Calculations on the reaction B-O + HCl → B-Cl + H-O of one molecule with one B-O bond in Si28B6P4O75 glass (a borophosphosilicate with Si, B and P in the atomic proportions 14:3:2) (at one 1.38 Å bond picked as typical, with the attacked B bonded to 3 O, and the leaving O to 1 B and 1 P at an angle of 142° to the bond, with the molecule beside it, before it reacts) with r²SCAN+rVV10 (remark: the glass is a bond-switching model) yield a Bader charge of the attacked B of 2.43 e, a Bader charge of the leaving O of -1.59 e, a Bader charge of the molecule's Cl of -0.35 e and a Bader charge of the transferred H of 0.34 e.
With DFT (r2SCAN), we obtain for v_Si–B_Si in elemental silicon (Si) (charge 0, Cs symmetry, local vibrational mode: the 2nd highest of 2) an isotope shift of the harmonic wavenumber (¹⁰B in place of ¹¹B at the defect's B) of 26.6 cm-1 and an isotope shift of the harmonic wavenumber (³⁰Si in place of ²⁸Si at a Si 2.03 Å from the defect's B) of -3.1 cm-1.
Calculations on the reaction Zr(Cp)* → Zr(cyclo[CCHCHCHCH])* + H* on Si-terminated ZrSi2(021) (axes c < a < b) with harmonic transition-state theory on RPBE//rev-vdW-DF2 yield a log10 of the forward rate constant in s⁻¹ (200 °C) of -8.4, a log10 of the forward rate constant in s⁻¹ (300 °C) of -4.8, a log10 of the forward rate constant in s⁻¹ (400 °C) of -2.3 and a log10 of the backward rate constant in s⁻¹ (300 °C, per site at unit coverages) of 1.5.
With LC-ωPBE-D3(BJ)/SMD//B3LYP-D4, we obtain for the aqueous cleavage of the Ge-F bond of [GeF5-F]²⁻ by water (3 further explicit waters, in pure water, dissociative path) (remark: this method missed its lab check; continuum solvation is poor at so high a charge) a Gibbs energy barrier at 25 °C (largest rise from the reactants or any minimum reached first) of 96.0 kJ/mol and a log10 of the Eyring rate per bond in s⁻¹ (25 °C, in pure water) of -4.0.
With r²SCAN+rVV10//rev-vdW-DF2, we obtain for the reaction cyclo[CCH(O)CHCHCHCH]* → CHCHCHCHCCHO* on Ir(211) (remark: not checked against measurements) a reaction energy (each species adsorbed separately) of -1.04 eV.
With DFT (r2SCAN), we obtain for Pca21-phase HfO2 with Zr on 75% of cation sites, the Zr dopants taking adjacent cation planes normal to the polar phase's c axis in succession (stress-free, Zr24Hf8O64 cell, uniform polarization reversal with the polar and spacer layers swapping roles) (remark: not checked against measurements) an energy of the reversed state relative to the start, with the dopants left in place of 0.0 meV per formula unit and a spontaneous polarization (half the charge switched along c) of 51.8 μC/cm².
With hybrid DFT (HSE06), we obtain for an O vacancy holding one H in amorphous InGaZnO4 of low density (5.53 g/cm³) (mean over sites) (remark: a learned potential made the glass; not checked against measurements) a lowest single-hop barrier (charge +1, H moves among the metals) of 1.46 eV and a lowest single-hop barrier (charge +1, from H on metal to a hydroxyl) of 1.15 eV.
Calculations on a substrate-free Hf0.5Zr0.5O2 film with a thickness of 8 cation layers, cut parallel to the (101) plane of the polar Pca21 crystal (polar axis c, Hf and Zr in alternate planes, with 1 × (F⁻ added on the positive face and H⁺ added on the negative face) per 37 Å² cell) with r²SCAN+rVV10 (remark: not checked against measurements) yield a mean bond length of F bound to 2 cations (at the polarization's positive face) of 2.25 Å, a mean Bader charge of F bound to 2 cations (at the polarization's positive face) of -0.77 e, a mean bond length of O bound to 2 cations (at the polarization's positive face) of 2.02 Å, a mean Bader charge of O bound to 2 cations (at the polarization's positive face) of -1.27 e, a mean bond length of O bound to 3 cations (at the polarization's positive face) of 2.16 Å and a mean Bader charge of O bound to 3 cations (at the polarization's positive face) of -1.32 e.
With B3LYP-D4/C-PCM with no outer waters, we obtain for aqueous [In(C2O4)3]³⁻ (distorted octahedral, singlet, ligand bound by 6 carboxyl O; ligand, in any protonation state: oxalate) a zero-point energy of 204.1 kJ/mol and a coordination number of In of 6.
With r²SCAN-D4//ωB97X-D3(BJ), we obtain for dissociative electron attachment to gas-phase PBr yielding Br⁻ and P (remark: not checked against measurements) a thermochemical threshold energy at 0 K of -0.38 eV.
With RPBE//rev-vdW-DF2, we obtain for MoO2Br2* → MoO2Br* + Br* on Mo(110) precovered with 23.2 B/nm² (1.12 nm² cell) an energy of the transition state relative to the gas-phase reactant of 0.75 eV.
With r²SCAN+rVV10, we obtain for AlMe3 adsorbed on AlN(0001), with OH on three in four of the top Al atoms and H2O on the rest (coverage 1.00 per nm², intact) (remark: the slab has an unscreened polarization field; the surface is metastable, as it has a lower form) a net Bader charge on the adsorbate of 0.05 e and a vacuum level shift on adsorption of 0.78 eV.
With LAK on r²SCAN geometries, we obtain for an O atom (bonded to 2 In and 2 Zn; 3.99 Å from the defect) at interstitial H (charge -1; as H on metal; nearest metals In at 2.0 Å, In at 2.0 Å, Zn at 2.8 Å, In at 2.9 Å and In at 3.8 Å) in amorphous In-Zn oxide (In:Zn = 1:1) (remark: such values missed their lab check; a learned potential made the glass; usually not the lowest form at this charge) a quadrupole coupling C_Q of ¹⁷O of 2.46 MHz.
With r²SCAN+rVV10//rev-vdW-DF2, we obtain for the conversion of SiH* to H* + Si* on an IrSi(011) slab with Si termination (bulk axes b < a < c) (remark: the same calculation in rev-vdW-DF2 missed its lab check; no saddle, as the path falls straight to the products) an energy of the proposed path's top above the adsorbed reactant of 0.41 eV.
With RPBE + transition-state theory with a kT/h prefactor, we obtain for Si DB with N_2O backbonding near the Si4O5N2/Si(001) interface (1.9 Å into the amorphous Si4O5N2 from interface 1, total charge 0, reaction: Si-H + H′2 → Si-H′ + HH′) (remark: one path at one site in one model; not checked against measurements) a log10 of the zero-point-corrected forward rate per second (at 125 °C) of -22.2, a log10 of the zero-point-corrected forward rate per second (at 400 °C) of -7.6, a log10 of the zero-point-corrected reverse rate per second (at 125 °C) of -23.4 and a log10 of the zero-point-corrected reverse rate per second (at 400 °C) of -8.3.
With RPBE//rev-vdW-DF2, we obtain for HCOO adsorbed on W(110) (1.14 nm² cell) (remark: lies above a mixture of thinner and denser layers in rev-vdW-DF2) a mean formation energy per adsorbate (2.6 per nm², against H2O(g), CH4(g) and H2(g)) of 0.96 eV, a mean formation energy per adsorbate (3.5 per nm², against H2O(g), CH4(g) and H2(g)) of 0.85 eV and a mean formation energy per adsorbate (5.3 per nm², against H2O(g), CH4(g) and H2(g)) of 0.83 eV.